At the r2SCAN+rVV10 shifted to the HSE06 gap level, Na2CdIrCl8 (P2/m) shows a 589 nm refractive index along an indicatrix axis inclined at 4° to a of 1.51, a n (λ = 589 nm, E nearly ⊥ ab) of 1.73 and an index of refraction along b at a wavelength of 589 nm of 2.07.
According to r2SCAN+rVV10 shifted to the HSE06 gap, Rb3K3Bi2 (P3m1) has a RI at 589 nm (polarization ⊥ c) of 2.34 and an index of refraction for c-polarized light (589 nm) of 2.53.